Formula & Symmetry & Case & Functional & Relative change in volume ΔV/V$_{0}$ [%] \\
\hline
LaYO$_{3}$ & P3m1 & 6 GPa & DFT (PBEsol) & -4.200 \\
2H-SiC & P6$_{3}$mc & 1.5 GPa & DFT (PBEsol) & -0.660 \\
C & R$\bar{3}$m & 1 GPa & rev-vdW-DF2 & -2.352 \\
GaAlAs$_{2}$ & P3m1 & 4 GPa & DFT (PBEsol) & -4.872 \\